Computed values

compound	system	method	remark	result
aqueous cleavage of the Si-O bond of Si(OSiH3)3-OH (a cluster model of SiO2) by OH⁻ with N(CH3)4⁺	3 additional explicit water molecules, 1 M preassociated etchant, associative pathway	LC-ωPBE-D3(BJ)/SMD//B3LYP-D4	this method missed its lab check; the change with temperature is unreliable	log10 of the Eyring rate per bond in s⁻¹ (80 °C, 1 mol/L of preassociated etchant) 2.5
HF(aq) cleavage of Si-O in Si(CH2OH)(OH)2-OSiH3, a model cluster for a low-k film or a monolayer of silane	extra explicit waters: 3, etchant: 1 M, mechanism: associative	PBE0-D3(BJ)/SMD//B3LYP-D4	this method missed its lab check; the change with temperature is unreliable	log10 of the Eyring rate per bond in s⁻¹ (80 °C, 1 mol/L of etchant) 3.8
aqueous reaction SiF3-N(SiH3)2 + OH⁻ (Si–N scission, SiN_x cluster model)	extra explicit waters: 2, etchant: 1 M, mechanism: associative	ωB97M-V/C-PCM//B3LYP-D4	this method missed its lab check; the change with temperature is unreliable; ωB97M-V's Si-N barriers are far below those from measured etch rates	log10 of the Eyring rate per bond in s⁻¹ (80 °C, 1 mol/L of etchant) 0.8
the aqueous cleavage of the Si-H bond of Si(SiH3)(OH)2-H (a cluster model of silicon) by F⁻ with NH4⁺	3 further explicit waters, etchant at 1 mol/L, its parts already together, associative path	LC-ωPBE-D3(BJ)/SMD//B3LYP-D4	this method missed its lab check; the change with temperature is unreliable	log10 of the Eyring rate per bond in s⁻¹ (80 °C, 1 mol/L of preassociated etchant) 0.7
reaction of H3O⁺(aq) with the SiO2 model cluster Si(OSiH3)(OH)2-OH that hydrolyzes the Si–O bond	extra explicit waters: 3, etchant: 1 M, mechanism: associative	ωB97M-V/C-PCM//B3LYP-D4	this method missed its lab check; the change with temperature is unreliable; probably too high, as the hydronium must stay beside the bond	log10 of the Eyring rate per bond in s⁻¹ (80 °C, 1 mol/L of etchant) 0.2; log10 of the Eyring rate per bond in s⁻¹ (160 °C, 1 mol/L of etchant) 0.6
aqueous-phase reaction of HF2⁻ and NH4⁺ with the silicon cluster model SiH(SiH3)(OH)-SiH3 that breaks the Si–Si bond	3 additional explicit water molecules, 1 M preassociated etchant, associative pathway	r2SCAN-D4/SMD//B3LYP-D4	this method missed its lab check; the change with temperature is unreliable	log10 of the Eyring rate per bond in s⁻¹ (80 °C, 1 mol/L of preassociated etchant) -0.1
breaking of the In-O bond in a cluster model of In2O3, In(OH)F(H2O)-OIn(OH)2(H2O), by aqueous H2O2 along a pathway that preserves the latter's O-O bond	3 additional explicit waters, etchant concentration 1 mol/L, via initial coordination of the entering group to the metal	ωB97M-V/C-PCM//B3LYP-D4	this method missed its lab check; the change with temperature is unreliable; the metal has fewer neighbors than in many solids, so may react far more easily than its film; the metal may hold too few waters; ωB97M-V's barriers on metals are below measured ones; forms with a further bridge, which can be much lower, were left out	log10 of the Eyring rate per bond in s⁻¹ (80 °C, 1 mol/L of etchant) 6.0
the aqueous cleavage of the Ge-O bond of Ge(OH)-OGeOH (a cluster model of GeO) by HCl	3 further explicit waters, etchant at 1 mol/L, its parts already together, associative path	ωB97M-V/C-PCM//B3LYP-D4	this method missed its lab check; the change with temperature is unreliable	log10 of the Eyring rate per bond in s⁻¹ (80 °C, 1 mol/L of preassociated etchant) 8.4
reaction of H3O⁺(aq) with the SiO2 model cluster Si(OH)F2-OSiH3 that hydrolyzes the Si–O bond	no added explicit water, 1 mol L⁻¹ etchant, associative reaction path	LC-ωPBE-D3(BJ)/SMD//B3LYP-D4	this method missed its lab check; the change with temperature is unreliable; with so few waters the barrier may be far off	log10 of the Eyring rate per bond in s⁻¹ (80 °C, 1 mol/L of etchant) -2.7; log10 of the Eyring rate per bond in s⁻¹ (160 °C, 1 mol/L of etchant) -0.9
the aqueous cleavage of the Si-O bond of Si(OSiH3)(CH3)2-OSiH3 (a cluster model of a low-k organosilicate) by HF with HCl	3 further explicit waters, etchant at 1 mol/L, its parts already together, associative path	LC-ωPBE-D3(BJ)/SMD//B3LYP-D4	this method missed its lab check; the change with temperature is unreliable	log10 of the Eyring rate per bond in s⁻¹ (80 °C, 1 mol/L of preassociated etchant) -0.7
aqueous-phase Si–Si bond scission by water (aided by NH3) in the Si(SiH3)2F-SiH3 cluster model of Si	extra explicit waters: 3, etchant: 1 M, mechanism: associative	LC-ωPBE-D3(BJ)/SMD//B3LYP-D4	this method missed its lab check; the change with temperature is unreliable	log10 of the Eyring rate per bond in s⁻¹ (80 °C, 1 mol/L of etchant) 2.6
wet-etch acid hydrolysis of the Si-C bond of SiF3-C6H5 by H3O⁺ in water (cluster model of a low-κ film as made or after plasma)	extra explicit waters: 3, etchant: 1 M, mechanism: associative	PBE0-D3(BJ)/SMD//B3LYP-D4	this method missed its lab check; the change with temperature is unreliable; probably too high, as the hydronium must stay beside the bond	log10 of the Eyring rate per bond in s⁻¹ (80 °C, 1 mol/L of etchant) -9.8; log10 of the Eyring rate per bond in s⁻¹ (160 °C, 1 mol/L of etchant) -7.6
the aqueous oxidation of the Si-Ge bond of SiH2(GeH3)-GeH3 (a cluster model of SiGe) by HO2⁻	6 further explicit waters, etchant at 1 mol/L, multistep oxidation	PBE0-D3(BJ)/SMD//B3LYP-D4	this method missed its lab check; the change with temperature is unreliable; ωB97M-V's barriers for Ge and SiGe are far above those from measured etch rates	log10 of the Eyring rate per bond in s⁻¹ (80 °C, 1 mol/L of etchant) 3.7
aqueous Al-P scission with HBr as the etching species (AlCl2(H2O)-PH2 cluster for AlP)	3 extra explicit H2O, [preassociated etchant] = 1 M, via initial coordination of the entering group to the metal	PBE0-D3(BJ)/SMD//B3LYP-D4	this method missed its lab check; the change with temperature is unreliable; the metal has fewer neighbors than in many solids, so may react far more easily than its film; the metal may hold too few waters; ωB97M-V's barriers on metals are below measured ones	log10 of the Eyring rate per bond in s⁻¹ (80 °C, 1 mol/L of preassociated etchant) 6.4
aqueous cleavage of the Si-Sb bond of SiH2(OH)-SbH2 (a cluster model of antimony-doped silicon) by acid hydrolysis with H3O⁺	extra explicit waters: 3, etchant: 1 M, mechanism: associative	PBE0-D3(BJ)/SMD//B3LYP-D4	this method missed its lab check; the change with temperature is unreliable; probably too high, as the hydronium must stay beside the bond	log10 of the Eyring rate per bond in s⁻¹ (80 °C, 1 mol/L of etchant) -4.0; log10 of the Eyring rate per bond in s⁻¹ (160 °C, 1 mol/L of etchant) -2.3
the aqueous cleavage of the Si-O bond of Si(GeH3)3-OH (a cluster model of SiGe) by HF2⁻	3 further explicit waters, etchant at 1 mol/L, associative path	ωB97M-V/C-PCM//B3LYP-D4	this method missed its lab check; the change with temperature is unreliable	log10 of the Eyring rate per bond in s⁻¹ (80 °C, 1 mol/L of etchant) 3.3
aqueous cleavage of the Si-O bond of Si(CH=CH2)(CH3)2-OSiH3 (a cluster model of a silylated oxide or low-k film) by water	3 additional explicit water molecules, pure water, direct pathway without an adduct	LC-ωPBE-D3(BJ)/SMD//B3LYP-D4	this method missed its lab check; the change with temperature is unreliable	log10 of the Eyring rate per bond in s⁻¹ (80 °C, in pure water) -8.9; log10 of the Eyring rate per bond in s⁻¹ (160 °C, in pure water) -6.7
wet-etch acid hydrolysis of the Si-C bond of SiF3-CH2NH2 by H3O⁺ in water (cluster model of a low-κ film as made or after plasma)	extra explicit waters: 3, etchant: 1 M, mechanism: associative	r2SCAN-D4/SMD//B3LYP-D4	this method missed its lab check; the change with temperature is unreliable	log10 of the Eyring rate per bond in s⁻¹ (80 °C, 1 mol/L of etchant) -4.4; log10 of the Eyring rate per bond in s⁻¹ (160 °C, 1 mol/L of etchant) -1.4
the aqueous oxidation of the Si-Si bond of SiH3-SiH3 (a cluster model of silicon) by HO2⁻	6 further explicit waters, etchant at 1 mol/L, multistep oxidation	r2SCAN-D4/SMD//B3LYP-D4	this method missed its lab check; the change with temperature is unreliable	log10 of the Eyring rate per bond in s⁻¹ (80 °C, 1 mol/L of etchant) 6.3
H3PO4-assisted hydrolysis of the Si–N bond in SiH(NH2)2-NHSiH3 (a cluster model of H-rich nitride or polysilazane) in aqueous solution	extra explicit waters: 3, etchant: 1 M, mechanism: associative	r2SCAN-D4/SMD//B3LYP-D4	this method missed its lab check; the change with temperature is unreliable; probably overstates the barrier, as another protonated group would leave first; another of the molecules may react from a side branch more easily; ωB97M-V's Si-N barriers are far below those from measured etch rates	log10 of the Eyring rate per bond in s⁻¹ (80 °C, 1 mol/L of etchant) 6.5; log10 of the Eyring rate per bond in s⁻¹ (160 °C, 1 mol/L of etchant) 7.4
reaction of H3O⁺(aq) with the MoO3 model cluster MoO2(OH)-OMoO2OH that hydrolyzes the Mo–O bond	hydrolysis route, +1 explicit H2O, 1 M etchant	ωB97M-V/C-PCM//B3LYP-D4	this method missed its lab check; the change with temperature is unreliable; rough, as its top isn't a saddle; the metal has fewer neighbors than in many solids, so may react far more easily than its film; the metal may hold too few waters; with so few waters the barrier may be far off; ωB97M-V's barriers on metals are below measured ones; forms with a further bridge, which can be much lower, were left out	log10 of the Eyring rate per bond in s⁻¹ (80 °C, 1 mol/L of etchant) 0.7; log10 of the Eyring rate per bond in s⁻¹ (160 °C, 1 mol/L of etchant) 1.4
aqueous In-N scission with HCl as the etching species (In(NH2)2(NH3)-NHIn(NH2)2(NH3) cluster for InN)	3 extra explicit H2O, [preassociated etchant] = 1 M, via initial coordination of the entering group to the metal	LC-ωPBE-D3(BJ)/SMD//B3LYP-D4	this method missed its lab check; the change with temperature is unreliable; the metal has fewer neighbors than in many solids, so may react far more easily than its film; the metal may hold too few waters; ωB97M-V's barriers on metals are below measured ones; forms with a further bridge, which can be much lower, were left out	log10 of the Eyring rate per bond in s⁻¹ (80 °C, 1 mol/L of preassociated etchant) 2.4
breaking of the Ge-O bond in a cluster model of SiGe oxide, Ge(OH)3-OSiH3, on reaction with HF in the aqueous phase	no added explicit water, 1 mol L⁻¹ etchant, associative reaction path	PBE0-D3(BJ)/SMD//B3LYP-D4	this method missed its lab check; the change with temperature is unreliable	log10 of the Eyring rate per bond in s⁻¹ (80 °C, 1 mol/L of etchant) 1.6
the aqueous oxidation of the Zn-Te bond of Zn(OH)(H2O)2-TeH (a cluster model of ZnTe) by H2O2	3 further explicit waters, etchant at 1 mol/L, multistep oxidation	PBE0-D3(BJ)/SMD//B3LYP-D4	this method missed its lab check; the change with temperature is unreliable; the metal has fewer neighbors than in many solids, so may react far more easily than its film; the metal may hold too few waters; ωB97M-V's barriers on metals are below measured ones	log10 of the Eyring rate per bond in s⁻¹ (80 °C, 1 mol/L of etchant) 0.1